Calculated properties

Compound	Space group	System	Theory	Remark	Result
(11-20)-oriented AsBi surface	R3m, #160	film thickness 16.7 Å	SCAN	doubtful: the k-points may have missed a band edge, or a crossing of bands	VBM depth below vacuum 4.75 eV
Ba2Hf3O12Sr2Zr	P4mm, #99	-	DFT (LDA)	doubtful	reciprocal of the direction-averaged inverse hole effective mass 1.204 m0
Al2As2Ga2PSb	P2, #3	-	DFT-r2SCAN	-	conduction-band effective mass 0.14 m0
AlCTaTi	P-3m1, #164	substitutional zinc on the aluminum site (Zn_Al), 1/8 substitution	PET-OMat-S (machine-learned potential)	-	energy of substitution 0.60 eV
(001)-oriented CoFe4 surface	I4/mmm, #139	film thickness 14.3 Å	MEAM (force field)	-	specific surface energy 2.52 J m⁻²
(010)-oriented Ge2Pt surface	Pnnm, #58	film thickness 12.4 Å	revPBE	-	workfunction 4.34 eV
AlN4Sc2Y	I-4m2, #119	-	MACE-MPA-0+D3(BJ) (machine-learned potential)	-	highest Γ-point phonon frequency of the simulation cell 639.7 1/cm
InN4Sc3	I4/mmm, #139	-	DFT-PBE	-	unit-cell parameter a 4.564 Å; unit cell dimension c 9.164 Å
(11-20)-oriented Ag2F surface	P-3m1, #164	film thickness 4.3 Å	PBE+D4	-	D(E) averaged from about 0.2 eV below to about 0.2 eV above EF 0.247 states/eV per atom
(010)-oriented Al2In2N3P surface	Cm, #8	film thickness 8.8 Å	RPBE+D3	doubtful: it includes the strain energy of another functional's geometry	specific surface energy 1.15 J m⁻²
PtSe2	-	Sb substituting for Se in a sheet, 12.5% Sb	DFT-PBEsol	-	D(E) averaged from about 0.4 eV below to about 0.4 eV above EF 0.391 states/eV per atom
Hf3S5Se3Zr	Pm, #6	freestanding sheet, N = 2 layers	r²SCAN+D3(BJ)	-	conduction-band effective mass 0.40 m0